{"compound": "ZnRaPF", "space_group": "P4/nmm, No. 129", "system": "(100) surface, slab thickness = 8.3 Å", "method": "SOGGA", "remark": "doubtful: it includes the strain energy of another functional's geometry", "specific surface energy [J/m^2]": 0.60}
{"compound": "Rh5MnSe8", "space_group": "I-4m2, No. 119", "system": "Ir at the Rh position (4-fold site), 1-in-10 replacement", "method": "GGA-PBEsol", "lattice parameter a [angstrom]": 7.216, "c-axis length [angstrom]": 10.31, "mean distance between the dopant and its 4 nearest neighbours [angstrom]": 2.375, "volume change per atom [%]": -0.001}
{"compound": "Sr4Zn3Ga", "space_group": "Pmm2", "system": "neutral Zn vacancy (site 1 of 3), 32-atom cell", "method": "GGA-PBEsol", "electronic DOS in a window of about ±0.4 eV centered on the Fermi energy [states/eV per atom]": 0.837}
{"compound": "GaSc3N", "space_group": "Pm-3m, No. 221", "system": "neutral missing N atom, pure-element reservoirs, 35-atom supercell", "method": "BEEF-vdW", "remark": "doubtful: it includes the strain energy of another functional's geometry", "defect formation energy [eV]": 4.72}
{"compound": "open-framework Si (Si24)", "system": "substitutional F dopant (site 2 of 3), 1-in-36 replacement", "method": "HSE", "theoretical energy of the lowest unoccupied state relative to the highest occupied state [eV]": 0.000}
{"compound": "Li2BaAs2", "space_group": "I4/mmm", "system": "neutral Li-on-As antisite, 45-atom cell, from the pure elements", "method": "MACE-MPA-0 (machine-learned potential)", "defect formation energy [eV]": 1.55}
{"compound": "La8P3NS3", "space_group": "R-3m", "system": "Cl substituting for S, 1 in 6", "method": "r²SCAN", "energy of substitution [eV]": 0.71}
{"compound": "CeLi3As2", "space_group": "P-3m1, No. 164", "method": "GGA-PBEsol", "volume [Å³/atom]": 17.8}
{"compound": "H3SBr", "space_group": "R3m", "method": "HSE06+D3(BJ)", "theoretical largest Eg near the Fermi energy [eV]": 5.598, "theoretical energy of the lowest unoccupied state relative to the highest occupied state [eV]": 5.598}
{"compound": "Y6Ge2BiTe3", "space_group": "C2/m, No. 12", "system": "neutral missing Y atom (next to 3 Ge and 3 Te), pure-element reservoirs, 36-atom supercell", "method": "r²SCAN", "defect formation energy [eV]": 4.13}
{"compound": "Ga7AlP4As4", "space_group": "R3m", "system": "neutral As vacancy (site 3 of 4), 48-atom cell", "method": "r²SCAN", "max. atomic spin moment ms [μB]": 0.110}
{"compound": "Pd2Co", "space_group": "I4/mmm, No. 139", "system": "(001) surface, slab thickness = 22.2 Å", "method": "r²SCAN", "mean nearest-neighbour distance [angstrom]": 2.611, "film thickness t from the outermost nuclear positions [angstrom]": 20.50, "minimum interatomic distance [angstrom]": 2.591}
{"compound": "B2 CoSi", "system": "In at the Co position, with 12.5% indium", "method": "r²SCAN", "electronic DOS in a window of about ±0.4 eV centered on the Fermi energy [states/eV per atom]": 0.550, "degree of spin polarisation around EF [%]": -45.20, "max. atomic spin moment ms [μB]": 0.534}
{"compound": "NiNa4TeO6", "space_group": "P-1, No. 2", "method": "PBEsol+DMFT", "largest paramagnetic-state d-shell local moment at long times [μB]": 1.883, "largest equal-time local magnetic moment of any d shell [μB]": 1.916}
{"compound": "CaPtH4", "space_group": "Immm", "system": "(100) surface, 3.9 Å film", "method": "HSE", "CBM depth below vacuum [eV]": 3.04}
{"compound": "RhSrAs", "space_group": "P63/mmc, No. 194", "system": "neutral As self-interstitial, supercell of 24 atoms", "method": "DFT-LDA", "electronic DOS in a window of about ±0.4 eV centered on the Fermi energy [states/eV per atom]": 0.622}